Simulation summary

Crystal	Case	Theory	Smallest Rh-Rh separation within the cluster [Å]	d_min to surface O [Å]	Bader net charge on the supported cluster (positive = electron-deficient) [e]	Hirshfeld-partitioned net spin moment on the supported cluster [μB]	Metal–support adhesion energy of the whole cluster, with the free cluster held in its adsorbed shape (positive if bound) [eV]
rhodium cluster (n = 2) on a bare monoclinic-phase ZrO2(-111) substrate	most favorable lying-down configuration	r2SCAN+rVV10	2.60	1.98	0.05	0.0	4.72